Computed values

Q: What does HSE06 give for wurtzite BN (ε_[11-20] = -4.5%, uniaxial)?
A: The calculated band gap is 6.22 eV.
Measurements on unstrained BN (hexagonal, P63/mmc) find a band gap of 6.4 eV (approximate).

Q: What does HSE06 give for ordered Zn0.25Hg0.75Se (Amm2, No. 38)?
A: The calculated band gap is 0.43 eV.